Calculated properties

With ωB97M-V/SMD//B3LYP-D4 with no outer waters, we obtain for the aqueous equilibrium [Co(H2O)6]³⁺ + NH3 ⇌ [Co(NH3)(H2O)5]³⁺ + H2O (remark: this method missed its lab check; the method's mean absolute error on like measurements is 8.1 log units) a log10 of the binding constant at 25 °C of 12.0 and a standard Gibbs energy of reaction at 25 °C of -68.2 kJ/mol.